Relaxed structures from a DFT study of a neutral Bi atom on Si's site in clean Si(001)-2×1, with its top layer of Sb

They can include metastable forms and reference structures, such as a clean host or a free molecule. Learned potentials proposed many of the starting structures, and made any amorphous part.

A slab (BiH32Sb16Si207), relaxed in r2SCAN+rVV10 with the first 64 atoms held:
256
Lattice="15.3748 0 0 0 15.3748 0 0 0 32.5" pbc="T T F"
H 1.133 1.922 6
H 2.711 1.922 6
H 4.977 1.922 6
H 6.554 1.922 6
H 8.82 1.922 6
H 10.398 1.922 6
H 12.664 1.922 6
H 14.242 1.922 6
H 1.133 5.766 6
H 2.711 5.766 6
H 4.977 5.766 6
H 6.554 5.766 6
H 8.82 5.766 6
H 10.398 5.766 6
H 12.664 5.766 6
H 14.242 5.766 6
H 1.133 9.609 6
H 2.711 9.609 6
H 4.977 9.609 6
H 6.554 9.609 6
H 8.82 9.609 6
H 10.398 9.609 6
H 12.664 9.609 6
H 14.242 9.609 6
H 1.133 13.453 6
H 2.711 13.453 6
H 4.977 13.453 6
H 6.554 13.453 6
H 8.82 13.453 6
H 10.398 13.453 6
H 12.664 13.453 6
H 14.242 13.453 6
Si 0 1.922 6.968
Si 3.844 1.922 6.968
Si 7.687 1.922 6.968
Si 11.531 1.922 6.968
Si 0 5.766 6.968
Si 3.844 5.766 6.968
Si 7.687 5.766 6.968
Si 11.531 5.766 6.968
Si 0 9.609 6.968
Si 3.844 9.609 6.968
Si 7.687 9.609 6.968
Si 11.531 9.609 6.968
Si 0 13.453 6.968
Si 3.844 13.453 6.968
Si 7.687 13.453 6.968
Si 11.531 13.453 6.968
Si 0 0 8.327
Si 3.844 0 8.327
Si 7.687 0 8.327
Si 11.531 0 8.327
Si 0 3.844 8.327
Si 3.844 3.844 8.327
Si 7.687 3.844 8.327
Si 11.531 3.844 8.327
Si 0 7.687 8.327
Si 3.844 7.687 8.327
Si 7.687 7.687 8.327
Si 11.531 7.687 8.327
Si 0 11.531 8.327
Si 3.844 11.531 8.327
Si 7.687 11.531 8.327
Si 11.531 11.531 8.327
Si 1.922 0.002 9.68
Si 5.765 0 9.687
Si 9.609 0.001 9.682
Si 13.453 0 9.687
Si 1.922 3.844 9.682
Si 5.765 3.844 9.688
Si 9.609 3.844 9.682
Si 13.453 3.844 9.687
Si 1.922 7.687 9.682
Si 5.765 7.688 9.687
Si 9.609 7.687 9.682
Si 13.453 7.687 9.688
Si 1.922 11.529 9.68
Si 5.765 11.531 9.687
Si 9.609 11.531 9.682
Si 13.453 11.531 9.687
Si 1.922 1.923 11.038
Si 5.765 1.922 11.049
Si 9.609 1.922 11.039
Si 13.454 1.922 11.049
Si 1.922 5.766 11.037
Si 5.765 5.766 11.049
Si 9.609 5.766 11.039
Si 13.454 5.765 11.049
Si 1.922 9.609 11.038
Si 5.765 9.609 11.049
Si 9.609 9.609 11.039
Si 13.453 9.609 11.049
Si 1.922 13.453 11.031
Si 5.765 13.453 11.048
Si 9.609 13.453 11.037
Si 13.454 13.453 11.048
Si 0.007 1.923 12.403
Si 3.837 1.922 12.403
Si 7.693 1.922 12.403
Si 11.526 1.921 12.402
Si 0.007 5.766 12.402
Si 3.836 5.766 12.402
Si 7.693 5.767 12.402
Si 11.526 5.765 12.402
Si 0.006 9.609 12.403
Si 3.837 9.609 12.403
Si 7.693 9.611 12.402
Si 11.525 9.609 12.403
Si 0.01 13.454 12.396
Si 3.834 13.452 12.396
Si 7.694 13.454 12.4
Si 11.525 13.452 12.4
Si 7.697 -0.001 13.761
Si 0.011 3.845 13.763
Si 3.833 3.845 13.763
Si 7.696 3.845 13.761
Si 11.523 3.843 13.762
Si 0.011 7.686 13.763
Si 3.833 7.686 13.763
Si 7.696 7.688 13.762
Si 11.523 7.686 13.761
Si 0.014 11.535 13.758
Si 3.829 11.534 13.759
Si 7.696 11.533 13.761
Si 11.522 11.532 13.761
Si 0.015 15.372 13.759
Si 3.83 15.371 13.758
Si 11.522 15.373 13.761
Si 1.922 0 15.145
Si 1.922 3.845 15.145
Si 5.764 3.844 15.101
Si 9.609 3.842 15.139
Si 13.454 3.843 15.102
Si 1.922 7.686 15.145
Si 5.764 7.688 15.102
Si 9.609 7.69 15.139
Si 13.454 7.687 15.101
Si 1.921 11.531 15.145
Si 5.76 11.539 15.094
Si 9.609 11.534 15.141
Si 13.457 11.538 15.094
Si 5.761 15.368 15.094
Si 9.609 15.372 15.141
Si 13.458 15.367 15.094
Si 5.753 1.914 16.438
Si 13.466 1.912 16.439
Si 5.752 9.619 16.439
Si 13.466 9.617 16.438
Si 1.922 1.923 16.512
Si 9.61 1.921 16.507
Si 1.922 5.766 16.514
Si 5.763 5.766 16.455
Si 9.609 5.766 16.504
Si 13.456 5.765 16.455
Si 1.921 9.608 16.513
Si 9.609 9.61 16.507
Si 1.922 13.453 16.511
Si 5.763 13.454 16.455
Si 9.609 13.453 16.513
Si 13.455 13.452 16.455
Si 3.875 1.923 17.844
Si 7.643 1.901 17.821
Si 11.576 1.904 17.821
Si 15.345 1.918 17.844
Si 3.875 5.767 17.848
Si 7.661 5.765 17.838
Si 11.558 5.766 17.838
Si 15.344 5.764 17.848
Si 3.873 9.613 17.844
Si 7.643 9.627 17.821
Si 11.576 9.63 17.821
Si 15.344 9.608 17.844
Si 3.873 13.455 17.844
Si 7.656 13.452 17.844
Si 11.562 13.453 17.844
Si 15.345 13.451 17.844
Si 3.885 0.002 19.206
Si 11.577 0 19.208
Si 3.89 3.846 19.209
Si 7.608 3.823 19.173
Si 11.614 3.826 19.173
Si 15.331 3.841 19.207
Si 3.887 7.69 19.207
Si 7.604 7.705 19.173
Si 11.61 7.708 19.174
Si 15.329 7.685 19.209
Si 3.885 11.534 19.206
Si 7.641 11.531 19.208
Si 11.577 11.533 19.208
Si 15.334 11.529 19.206
Si 7.642 15.372 19.208
Si 15.333 15.372 19.205
Si 9.612 3.637 20.342
Si 9.606 7.894 20.342
Si 1.921 -0.001 20.48
Si 1.923 3.839 20.477
Si 1.921 7.692 20.477
Si 1.923 11.532 20.48
Si 9.609 11.551 20.478
Si 9.61 15.354 20.478
Si 5.763 -0.001 20.651
Si 5.765 3.838 20.666
Si 13.456 3.838 20.665
Si 5.763 7.694 20.665
Si 13.454 7.693 20.666
Si 5.762 11.535 20.651
Si 13.456 11.532 20.651
Si 13.456 15.371 20.651
Si 1.922 1.92 21.806
Si 9.611 1.869 21.839
Si 1.922 5.765 21.79
Si 1.922 9.611 21.806
Si 9.607 9.662 21.839
Si 1.922 13.453 21.807
Si 9.609 13.453 21.811
Bi 9.609 5.766 21.855
Si 5.76 13.454 22.046
Si 13.459 13.452 22.046
Si 5.758 1.916 22.053
Si 13.462 1.914 22.052
Si 5.726 5.767 22.062
Si 13.492 5.764 22.061
Si 5.757 9.617 22.052
Si 13.46 9.616 22.053
Si 0.119 1.92 23.274
Si 3.724 1.918 23.274
Si 7.787 1.922 23.288
Si 11.435 1.917 23.288
Si 0.143 5.769 23.273
Si 3.701 5.763 23.273
Si 0.119 9.613 23.275
Si 3.725 9.611 23.274
Si 7.783 9.614 23.288
Si 11.432 9.609 23.288
Si 11.424 13.449 23.264
Si 0.115 13.455 23.272
Si 3.729 13.451 23.272
Si 7.795 13.457 23.264
Si 7.595 5.77 23.53
Si 11.623 5.762 23.529
Sb 0.448 0 24.959
Sb 0.446 3.844 24.956
Sb 3.393 3.84 24.958
Sb 0.451 7.69 24.958
Sb 3.398 7.687 24.957
Sb 0.448 11.534 24.958
Sb 3.396 11.531 24.958
Sb 8.13 11.546 24.96
Sb 11.08 11.54 24.96
Sb 3.396 15.371 24.958
Sb 8.138 15.366 24.961
Sb 11.088 15.36 24.96
Sb 8.123 3.774 25.062
Sb 11.097 3.766 25.062
Sb 8.122 7.765 25.063
Sb 11.095 7.758 25.061

A slab (BiH32Sb16Si207, net moment 1 μB), relaxed in r2SCAN+rVV10 with the first 64 atoms held:
256
Lattice="15.3748 0 0 0 15.3748 0 0 0 32.5" pbc="T T F"
H 1.133 1.922 6
H 2.711 1.922 6
H 4.977 1.922 6
H 6.554 1.922 6
H 8.82 1.922 6
H 10.398 1.922 6
H 12.664 1.922 6
H 14.242 1.922 6
H 1.133 5.766 6
H 2.711 5.766 6
H 4.977 5.766 6
H 6.554 5.766 6
H 8.82 5.766 6
H 10.398 5.766 6
H 12.664 5.766 6
H 14.242 5.766 6
H 1.133 9.609 6
H 2.711 9.609 6
H 4.977 9.609 6
H 6.554 9.609 6
H 8.82 9.609 6
H 10.398 9.609 6
H 12.664 9.609 6
H 14.242 9.609 6
H 1.133 13.453 6
H 2.711 13.453 6
H 4.977 13.453 6
H 6.554 13.453 6
H 8.82 13.453 6
H 10.398 13.453 6
H 12.664 13.453 6
H 14.242 13.453 6
Si 0 1.922 6.968
Si 3.844 1.922 6.968
Si 7.687 1.922 6.968
Si 11.531 1.922 6.968
Si 0 5.766 6.968
Si 3.844 5.766 6.968
Si 7.687 5.766 6.968
Si 11.531 5.766 6.968
Si 0 9.609 6.968
Si 3.844 9.609 6.968
Si 7.687 9.609 6.968
Si 11.531 9.609 6.968
Si 0 13.453 6.968
Si 3.844 13.453 6.968
Si 7.687 13.453 6.968
Si 11.531 13.453 6.968
Si 0 0 8.327
Si 3.844 0 8.327
Si 7.687 0 8.327
Si 11.531 0 8.327
Si 0 3.844 8.327
Si 3.844 3.844 8.327
Si 7.687 3.844 8.327
Si 11.531 3.844 8.327
Si 0 7.687 8.327
Si 3.844 7.687 8.327
Si 7.687 7.687 8.327
Si 11.531 7.687 8.327
Si 0 11.531 8.327
Si 3.844 11.531 8.327
Si 7.687 11.531 8.327
Si 11.531 11.531 8.327
Si 1.922 0 9.681
Si 5.766 0 9.685
Si 9.609 0 9.681
Si 13.453 0 9.68
Si 1.922 3.843 9.682
Si 5.766 3.843 9.687
Si 9.609 3.843 9.682
Si 13.453 3.843 9.687
Si 1.922 7.687 9.683
Si 5.766 7.687 9.688
Si 9.609 7.687 9.683
Si 13.453 7.687 9.687
Si 1.922 11.532 9.682
Si 5.765 11.532 9.687
Si 9.609 11.532 9.682
Si 13.453 11.532 9.687
Si 1.922 1.921 11.039
Si 5.766 1.92 11.048
Si 9.609 1.92 11.039
Si 13.453 1.917 11.041
Si 1.922 5.765 11.039
Si 5.766 5.765 11.049
Si 9.609 5.765 11.039
Si 13.453 5.766 11.048
Si 1.922 9.61 11.039
Si 5.765 9.61 11.049
Si 9.609 9.61 11.039
Si 13.453 9.609 11.048
Si 1.922 13.454 11.039
Si 5.765 13.455 11.048
Si 9.609 13.454 11.039
Si 13.452 13.458 11.041
Si 0.002 1.916 12.397
Si 3.839 1.919 12.403
Si 7.693 1.92 12.403
Si 11.529 1.916 12.397
Si 0.005 5.765 12.403
Si 3.839 5.764 12.403
Si 7.693 5.764 12.403
Si 11.526 5.765 12.402
Si 0.005 9.61 12.402
Si 3.838 9.61 12.403
Si 7.692 9.611 12.403
Si 11.526 9.61 12.403
Si 0.002 13.459 12.397
Si 3.838 13.455 12.403
Si 7.692 13.455 12.403
Si 11.529 13.459 12.397
Si 0.01 0 13.765
Si 3.836 0 13.767
Si 7.695 0 13.767
Si 11.521 0 13.765
Si 0.002 3.836 13.753
Si 3.835 3.841 13.76
Si 7.697 3.841 13.761
Si 11.53 3.836 13.752
Si 0.009 7.687 13.762
Si 3.834 7.687 13.76
Si 7.697 7.688 13.76
Si 11.523 7.688 13.762
Si 0.001 11.539 13.752
Si 3.834 11.534 13.761
Si 7.696 11.534 13.76
Si 11.529 11.539 13.753
Si 1.923 0 15.146
Si 5.766 0 15.11
Si 9.607 0 15.146
Si 13.453 0 15.105
Si 1.913 3.829 15.124
Si 5.766 3.84 15.104
Si 9.62 3.829 15.125
Si 13.453 3.842 15.103
Si 1.922 7.688 15.141
Si 5.766 7.687 15.099
Si 9.608 7.687 15.141
Si 13.453 7.687 15.105
Si 1.911 11.546 15.125
Si 5.765 11.534 15.104
Si 9.618 11.545 15.125
Si 13.453 11.533 15.103
Si 1.925 1.922 16.513
Si 5.766 1.923 16.464
Si 9.607 1.921 16.514
Si 13.453 1.923 16.457
Si 1.906 5.749 16.488
Si 9.626 5.749 16.487
Si 5.766 5.765 16.451
Si 13.454 5.764 16.457
Si 1.905 9.626 16.487
Si 5.765 9.61 16.451
Si 9.625 9.626 16.488
Si 13.452 9.611 16.457
Si 1.924 13.454 16.514
Si 5.765 13.452 16.464
Si 9.606 13.452 16.513
Si 13.453 13.452 16.457
Si 11.559 1.923 17.844
Si 15.347 1.923 17.843
Si 3.853 5.73 17.808
Si 7.679 5.726 17.806
Si 11.56 5.764 17.844
Si 15.347 5.764 17.845
Si 3.852 9.648 17.806
Si 7.678 9.645 17.809
Si 11.559 9.61 17.845
Si 15.346 9.612 17.844
Si 11.559 13.452 17.843
Si 15.347 13.452 17.844
Si 3.875 1.922 17.854
Si 7.657 1.92 17.853
Si 3.874 13.455 17.853
Si 7.656 13.453 17.854
Si 7.853 7.684 19.05
Si 3.677 7.691 19.05
Si 3.889 0.002 19.219
Si 7.642 -0.002 19.218
Si 11.568 0 19.2
Si 15.338 0 19.2
Si 3.886 3.843 19.218
Si 7.644 3.842 19.217
Si 11.574 3.844 19.205
Si 15.332 3.844 19.205
Si 11.59 7.687 19.205
Si 15.316 7.688 19.205
Si 3.887 11.533 19.217
Si 7.645 11.532 19.219
Si 11.574 11.53 19.204
Si 15.332 11.531 19.206
Si 1.921 0.001 20.484
Si 9.61 -0.001 20.484
Si 1.918 3.842 20.484
Si 9.612 3.841 20.483
Si 1.875 7.689 20.504
Si 9.655 7.686 20.504
Si 1.919 11.534 20.483
Si 9.613 11.533 20.484
Si 13.453 0 20.631
Si 13.453 3.843 20.649
Si 13.453 7.687 20.645
Si 13.453 11.532 20.649
Si 5.766 0 20.674
Si 5.766 3.804 20.672
Bi 5.766 7.688 20.712
Si 5.765 11.571 20.672
Si 1.92 1.923 21.812
Si 9.613 1.921 21.811
Si 1.927 5.756 21.821
Si 9.604 5.754 21.823
Si 1.927 9.621 21.823
Si 9.605 9.619 21.821
Si 1.919 13.454 21.811
Si 9.611 13.452 21.812
Si 13.453 1.913 22.03
Si 13.454 5.77 22.038
Si 13.452 9.605 22.038
Si 13.453 13.462 22.03
Si 5.766 1.908 22.076
Si 5.765 13.466 22.076
Si 5.767 5.521 22.282
Si 5.764 9.855 22.283
Si 0.1 1.917 23.261
Si 3.719 1.93 23.288
Si 7.814 1.93 23.288
Si 11.432 1.913 23.261
Si 0.104 5.765 23.272
Si 11.428 5.761 23.272
Si 0.103 9.615 23.272
Si 11.427 9.609 23.272
Si 3.717 13.446 23.289
Si 7.813 13.444 23.288
Si 0.099 13.461 23.261
Si 11.431 13.459 23.261
Si 3.686 5.729 23.354
Si 7.847 5.724 23.356
Si 7.846 9.647 23.354
Si 3.685 9.65 23.357
Sb 0.433 0.002 24.951
Sb 3.381 0.001 24.961
Sb 8.147 -0.001 24.96
Sb 11.095 -0.001 24.952
Sb 0.369 3.833 24.957
Sb 3.312 3.808 25.018
Sb 8.227 3.805 25.021
Sb 11.168 3.828 24.957
Sb 0.426 7.69 24.959
Sb 3.38 7.69 25
Sb 8.149 7.685 24.999
Sb 11.103 7.685 24.96
Sb 0.366 11.547 24.958
Sb 11.166 11.542 24.956
Sb 3.307 11.57 25.021
Sb 8.223 11.567 25.018

A slab (BiH32Sb16Si207), relaxed in r2SCAN+rVV10 with the first 64 atoms held:
256
Lattice="15.3748 0 0 0 15.3748 0 0 0 32.5" pbc="T T F"
H 1.133 1.922 6
H 2.711 1.922 6
H 4.977 1.922 6
H 6.554 1.922 6
H 8.82 1.922 6
H 10.398 1.922 6
H 12.664 1.922 6
H 14.242 1.922 6
H 1.133 5.766 6
H 2.711 5.766 6
H 4.977 5.766 6
H 6.554 5.766 6
H 8.82 5.766 6
H 10.398 5.766 6
H 12.664 5.766 6
H 14.242 5.766 6
H 1.133 9.609 6
H 2.711 9.609 6
H 4.977 9.609 6
H 6.554 9.609 6
H 8.82 9.609 6
H 10.398 9.609 6
H 12.664 9.609 6
H 14.242 9.609 6
H 1.133 13.453 6
H 2.711 13.453 6
H 4.977 13.453 6
H 6.554 13.453 6
H 8.82 13.453 6
H 10.398 13.453 6
H 12.664 13.453 6
H 14.242 13.453 6
Si 0 1.922 6.968
Si 3.844 1.922 6.968
Si 7.687 1.922 6.968
Si 11.531 1.922 6.968
Si 0 5.766 6.968
Si 3.844 5.766 6.968
Si 7.687 5.766 6.968
Si 11.531 5.766 6.968
Si 0 9.609 6.968
Si 3.844 9.609 6.968
Si 7.687 9.609 6.968
Si 11.531 9.609 6.968
Si 0 13.453 6.968
Si 3.844 13.453 6.968
Si 7.687 13.453 6.968
Si 11.531 13.453 6.968
Si 0 0 8.327
Si 3.844 0 8.327
Si 7.687 0 8.327
Si 11.531 0 8.327
Si 0 3.844 8.327
Si 3.844 3.844 8.327
Si 7.687 3.844 8.327
Si 11.531 3.844 8.327
Si 0 7.687 8.327
Si 3.844 7.687 8.327
Si 7.687 7.687 8.327
Si 11.531 7.687 8.327
Si 0 11.531 8.327
Si 3.844 11.531 8.327
Si 7.687 11.531 8.327
Si 11.531 11.531 8.327
Si 1.922 0 9.676
Si 5.766 0 9.687
Si 9.609 0 9.681
Si 13.453 0 9.687
Si 1.922 3.843 9.681
Si 5.766 3.843 9.687
Si 9.609 3.843 9.682
Si 13.453 3.843 9.688
Si 1.922 7.687 9.681
Si 5.766 7.687 9.688
Si 9.609 7.687 9.682
Si 13.453 7.687 9.688
Si 1.922 11.532 9.681
Si 5.766 11.532 9.688
Si 9.609 11.532 9.682
Si 13.453 11.532 9.687
Si 1.922 1.918 11.033
Si 5.766 1.922 11.049
Si 9.61 1.921 11.038
Si 13.453 1.921 11.049
Si 1.922 5.766 11.037
Si 5.765 5.765 11.049
Si 9.609 5.765 11.039
Si 13.454 5.765 11.049
Si 1.922 9.609 11.037
Si 5.765 9.61 11.049
Si 9.609 9.61 11.039
Si 13.453 9.61 11.049
Si 1.921 13.457 11.033
Si 5.766 13.454 11.049
Si 9.609 13.454 11.039
Si 13.452 13.453 11.049
Si 0.009 1.917 12.399
Si 3.835 1.917 12.398
Si 7.695 1.921 12.404
Si 11.524 1.919 12.403
Si 0.007 5.765 12.402
Si 3.837 5.764 12.402
Si 7.694 5.765 12.402
Si 11.525 5.764 12.403
Si 0.007 9.61 12.402
Si 3.836 9.61 12.402
Si 7.693 9.611 12.402
Si 11.525 9.61 12.402
Si 0.009 13.458 12.399
Si 3.834 13.457 12.399
Si 7.694 13.455 12.403
Si 11.523 13.454 12.404
Si 0.01 0 13.765
Si 3.834 0 13.765
Si 7.697 0.001 13.766
Si 11.521 -0.001 13.766
Si 0.018 3.838 13.754
Si 3.827 3.837 13.754
Si 7.698 3.843 13.762
Si 11.522 3.842 13.762
Si 0.012 7.688 13.761
Si 3.832 7.687 13.761
Si 7.695 7.688 13.76
Si 11.524 7.687 13.76
Si 0.016 11.537 13.754
Si 3.826 11.537 13.754
Si 7.696 11.533 13.762
Si 11.52 11.532 13.762
Si 1.922 0 15.145
Si 5.766 0 15.106
Si 9.609 0 15.147
Si 13.452 0 15.107
Si 1.923 3.84 15.144
Si 5.758 3.83 15.088
Si 9.611 3.842 15.145
Si 13.463 3.829 15.089
Si 1.922 7.687 15.146
Si 5.763 7.688 15.101
Si 9.609 7.687 15.138
Si 13.455 7.687 15.101
Si 1.921 11.534 15.144
Si 5.756 11.545 15.089
Si 9.608 11.533 15.145
Si 13.461 11.545 15.089
Si 13.475 5.75 16.432
Si 5.745 5.75 16.432
Si 5.744 9.625 16.432
Si 13.473 9.624 16.432
Si 1.922 1.921 16.514
Si 5.765 1.921 16.458
Si 9.61 1.923 16.517
Si 13.456 1.92 16.459
Si 1.923 5.763 16.512
Si 9.611 5.769 16.51
Si 1.92 9.611 16.512
Si 9.608 9.605 16.509
Si 1.922 13.454 16.514
Si 5.763 13.455 16.458
Si 9.609 13.452 16.517
Si 13.454 13.454 16.459
Si 3.874 1.921 17.847
Si 7.657 1.919 17.848
Si 11.563 1.921 17.848
Si 15.346 1.918 17.848
Si 7.636 5.73 17.811
Si 11.584 5.73 17.811
Si 3.873 5.763 17.846
Si 15.348 5.759 17.846
Si 3.871 9.615 17.846
Si 7.634 9.645 17.811
Si 11.583 9.645 17.811
Si 15.346 9.612 17.846
Si 3.872 13.457 17.848
Si 7.656 13.454 17.847
Si 11.561 13.456 17.849
Si 15.345 13.454 17.847
Si 7.424 7.688 19.075
Si 11.794 7.687 19.076
Si 3.886 0.001 19.213
Si 7.643 0 19.215
Si 11.575 0 19.215
Si 15.332 -0.001 19.213
Si 3.884 3.843 19.208
Si 7.636 3.837 19.217
Si 11.585 3.841 19.217
Si 15.337 3.838 19.209
Si 3.865 7.689 19.204
Si 15.354 7.686 19.204
Si 3.882 11.536 19.209
Si 7.635 11.534 19.217
Si 11.584 11.538 19.217
Si 15.335 11.532 19.209
Si 1.922 0 20.485
Si 9.609 0 20.487
Si 1.924 3.84 20.485
Si 9.611 3.786 20.476
Si 1.922 7.687 20.489
Bi 9.609 7.687 20.508
Si 1.921 11.534 20.485
Si 9.609 11.588 20.476
Si 5.764 0 20.659
Si 13.454 -0.001 20.659
Si 5.758 3.835 20.659
Si 13.463 3.835 20.66
Si 5.709 7.689 20.681
Si 13.509 7.686 20.681
Si 5.757 11.54 20.659
Si 13.462 11.539 20.659
Si 1.923 1.92 21.812
Si 9.609 1.897 21.829
Si 1.924 5.762 21.808
Si 1.919 9.612 21.808
Si 1.921 13.454 21.812
Si 9.61 13.477 21.829
Si 9.613 5.541 21.989
Si 9.606 9.833 21.989
Si 5.764 1.919 22.058
Si 13.458 1.917 22.058
Si 13.466 5.75 22.06
Si 5.754 5.751 22.057
Si 5.754 9.626 22.059
Si 13.465 9.623 22.058
Si 5.761 13.457 22.058
Si 13.455 13.456 22.058
Si 0.118 1.921 23.279
Si 3.729 1.918 23.278
Si 7.794 1.924 23.289
Si 11.425 1.919 23.287
Si 7.753 5.734 23.349
Si 0.124 5.763 23.281
Si 3.723 5.76 23.28
Si 0.121 9.613 23.281
Si 3.72 9.613 23.28
Si 11.466 9.64 23.35
Si 0.115 13.457 23.278
Si 3.727 13.452 23.278
Si 7.793 13.455 23.287
Si 11.424 13.451 23.288
Si 11.469 5.729 23.353
Si 7.75 9.646 23.353
Sb 0.448 0.001 24.965
Sb 8.134 0.001 24.97
Sb 11.085 -0.001 24.97
Sb 0.451 3.841 24.965
Sb 3.399 3.838 24.965
Sb 8.127 3.806 25.025
Sb 11.094 3.8 25.026
Sb 0.449 7.688 24.963
Sb 3.397 7.687 24.961
Sb 8.138 7.688 24.983
Sb 11.08 7.686 24.985
Sb 0.444 11.536 24.964
Sb 3.392 11.533 24.966
Sb 8.125 11.574 25.027
Sb 11.092 11.569 25.024
Sb 3.397 15.373 24.964
